DFT results

Crystal & Space group & System & Theory & Remark & Result \\
\hline
Ga$_4$Mo$_2$Ti$_5$Hf & C2/m & (001) biaxial strain, ε$_∥$ = +2.4%, ε$_⊥$ = 0 & r2SCAN meta-GGA & - & theoretical band-gap energy 0.00 eV \\
Zn$_2$AuZr$_3$ & P4/mmm & - & HSE06 hybrid DFT & doubtful: it includes the strain energy of another functional's geometry & formation energy -0.33 eV atom⁻¹ \\
Zn$_2$CdO$_3$ & Cmc2$_1$ & - & r2SCAN+rVV10 & - & formation energy -1.49 eV atom⁻¹ \\
orthorhombic copper monotelluride & - & (001) biaxial strain, ε$_∥$ = +4.5%, ε$_⊥$ = 0 & r2SCAN+D3(BJ) & doubtful & mean density of states in a window of roughly ±0.2 eV centred on E$_F$ 0.412 states/eV per atom \\